r²SCAN+rVV10 shifted to the HSE06 gap run on C5H8NO8PSr2 [P-1, #2] finished: refractive index n at 40° from [010] (λ = 589 nm) = 1.58, refractive index at 20° from [001] at a wavelength of 589 nm = 1.64, refractive index n at 50° from [010] (λ = 589 nm) = 1.66
r²SCAN+rVV10 shifted to the HSE06 gap run on PaLi2Te3 [C2/m, #12] finished: refractive index along c* at a wavelength of 589 nm = 2.77, RI at 589 nm (along a) = 2.86, index of refraction for b-polarized light (589 nm) = 2.86
r²SCAN+rVV10 shifted to the HSE06 gap run on C8H8Cl4N4Pt [Cmce, #64] finished: RI at 589 nm (along a) = 1.87, index of refraction for b-polarized light (589 nm) = 2.09, n (E ∥ c, λ = 589 nm) = 2.06
r²SCAN shifted to the HSE06 gap run on YMoN3 [Pmc21] finished: RI at 589 nm (along a) = 3.23, index of refraction for b-polarized light (589 nm) = 3.38, n (E ∥ c, λ = 589 nm) = 2.95
r²SCAN shifted to the HSE06 gap run on CaGeIrO5 [C2/c, #15] finished: n (E ∥ c, λ = 589 nm) = 2.72, RI (589 nm, ⊥ bc plane) = 2.02, index of refraction for b-polarized light (589 nm) = 2.08
r²SCAN+rVV10 shifted to the HSE06 gap run on Sr2Ba3Sb3 [P6_3/mcm, #193] finished: real part of the refractive index at 589 nm with the electric field perpendicular to c = 4.04, n (E ∥ c, λ = 589 nm) = 3.65
r²SCAN shifted to the HSE06 gap run on CaZnGeO4 [Cmcm] finished: RI at 589 nm (along a) = 1.77, index of refraction for b-polarized light (589 nm) = 1.83, n (E ∥ c, λ = 589 nm) = 1.84
r²SCAN shifted to the HSE06 gap run on Nb2BaLiO6F [I-4m2, #119] finished: real part of the refractive index at 589 nm with the electric field perpendicular to c = 2.03, n (E ∥ c, λ = 589 nm) = 1.99
r²SCAN+rVV10 shifted to the HSE06 gap run on C8H9CuN5O3S [P-1, #2] finished: n (λ = 589 nm, E at 30° to a) = 1.72, refractive index n at 50° from [010] (λ = 589 nm) = 2.06, refractive index at 42° from [001] at a wavelength of 589 nm = 2.52
r²SCAN+rVV10 shifted to the HSE06 gap run on C8H20Br4N2Pb [P2_1/c, #14] finished: refractive index nearly perpendicular to (100) at a wavelength of 589 nm = 1.86, refractive index at 5° from [001] at a wavelength of 589 nm = 1.94, index of refraction for b-polarized light (589 nm) = 1.94
r²SCAN+rVV10 shifted to the HSE06 gap run on KHC4O4F2 [Pbcm, #57] finished: RI at 589 nm (along a) = 1.56, index of refraction for b-polarized light (589 nm) = 1.51, n (E ∥ c, λ = 589 nm) = 1.94
r²SCAN+rVV10 shifted to the HSE06 gap run on HgAg2SiTe4 [I-42m, #121] finished: real part of the refractive index at 589 nm with the electric field perpendicular to c = 3.30, n (E ∥ c, λ = 589 nm) = 3.84
r²SCAN shifted to the HSE06 gap run on Cr5FrS8 [C2/m, #12] finished: n (λ = 589 nm, E at 20° to a) = 3.30, refractive index at 35° from [001] at a wavelength of 589 nm = 3.34, index of refraction for b-polarized light (589 nm) = 3.46
r²SCAN+rVV10 shifted to the HSE06 gap run on Th2LiRb3S6 [C2/m, #12] finished: refractive index along c* at a wavelength of 589 nm = 2.14, index of refraction for b-polarized light (589 nm) = 2.24, RI at 589 nm (along a) = 2.25
r²SCAN shifted to the HSE06 gap run on hafnium titanate [P2_12_12, #18] finished: RI at 589 nm (along a) = 2.32, index of refraction for b-polarized light (589 nm) = 2.31, n (E ∥ c, λ = 589 nm) = 2.22; vs lab value: HfTiO4 (orthorhombic, Pbcn): refractive index 2.2 (film, at 550 nm, annealed, XPS Hf:Ti 0.38:0.62), refractive index 2.08 (film, at 550 nm, as deposited, XPS Hf:Ti 0.48:0.52)
r²SCAN+rVV10 shifted to the HSE06 gap run on C10H18CaO5 [P-1] finished: refractive index at 58° from [001] at a wavelength of 589 nm = 1.56, refractive index at 42° from [001] at a wavelength of 589 nm = 1.59, refractive index n at 34° from [010] (λ = 589 nm) = 1.61